According to LAK with a full core hole on r²SCAN geometries, an O atom (neighbours Ga at 1.86 Å (which has 4 O), Zn at 2.01 Å (4 O), Zn at 2.06 Å (4 O), Zn at 2.15 Å (4 O); 2.42 Å from the defect) at an O vacancy (charge +2; the missing O was bonded to 2 Ga and 1 Zn; nearest metals Zn at 1.9 Å, Ga at 2.5 Å, Ga at 2.8 Å, Ga at 2.8 Å and Ga at 3.2 Å) in amorphous GaZnO_x (Ga/Zn = 2/1) (remark: such values missed their lab check; a learned potential made the glass) has a shift of the onset of the O K-edge absorption (relative to the same atom without the defect) of 0.07 eV and a shift of the centroid of the O K-edge absorption (relative to the same atom without the defect) of -0.55 eV.
At the LAK with a full core hole on r²SCAN geometries level, an O atom (neighbours Ga at 1.78 Å (which has 4 O), Ga at 1.79 Å (4 O); 3.12 Å from the defect) at an O vacancy (charge +2; the missing O was bonded to 2 In and 1 Ga; nearest metals In at 2.2 Å, In at 2.3 Å, Ga at 2.8 Å, Ga at 3.3 Å and Ga at 3.5 Å) in amorphous InGaO_x (In/Ga = 1/2) (remark: such values missed their lab check; a learned potential made the glass; includes a lasting rearrangement of the glass) shows a shift of the onset of the O K-edge absorption (relative to the same atom without the defect) of -1.60 eV and a shift of the centroid of the O K-edge absorption (relative to the same atom without the defect) of -0.41 eV.